Calculated properties

- orthorhombic Ti2NbN3 in Cmmm: vdW-DF-cx N(E) within ~0.4 eV of EF 0.416 states/eV per atom, relative energy E_rel (reference: I4/mmm ordering) -3.922 meV/atom